Calculated properties

YZrP2 (R-3m) by r²SCAN -> cell length a 3.851 Å, unit cell dimension c 19.09 Å, crystallographic density Dx 4.919 g/cm³, mean distance to the closest neighbouring atom 2.707 Å, minimum distance between any two atoms 2.679 Å
γ-MoC, vanadium substitutional on Mo, 1 in 18 by r²SCAN -> cell length a 2.905 Å, unit cell dimension c 2.811 Å, mean dopant-site bond length (CN = 6) 2.174 Å, relative change in volume per atom -0.566 %
YbZn11 (I41/amd) by r²SCAN -> cell length a 10.46 Å, unit cell dimension c 6.707 Å
Mg4RhCu3 (P4/mmm), Au substitutional on Rh (AuRh), 1 in 4 by r²SCAN -> cell length a 4.413 Å, unit cell dimension c 6.257 Å, mean dopant-site bond length (CN = 8) 2.737 Å, relative change in volume per atom 1.299 %
Ti3Ir2Pd (P4/mmm) by r²SCAN -> cell length a 2.899 Å, unit cell dimension c 10.77 Å
ordered Sr0.5Ca1.5Zn (P4mm) by r²SCAN -> cell length a 3.770 Å, unit cell dimension c 13.51 Å, crystallographic density Dx 2.929 g/cm³, mean distance to the closest neighbouring atom 3.200 Å, minimum distance between any two atoms 3.152 Å
ordered Sn0.25Si0.75 (P3m1), As substitutional on Si (AsSi) (site 3 of 9), 1 in 27 by r²SCAN -> cell length a 4.035 Å, unit cell dimension c 20.05 Å, mean dopant-site bond length (CN = 4) 2.574 Å, relative change in volume per atom 0.237 %
TiS3 (P21/m), Pd substitutional on Ti (PdTi), 1 in 8 by r2SCAN+rVV10 -> cell length a 5.020 Å, unit cell dimension b 3.425 Å, unit cell dimension c 8.859 Å, mean dopant-site bond length (CN = 8) 2.661 Å, relative change in volume per atom 1.632 %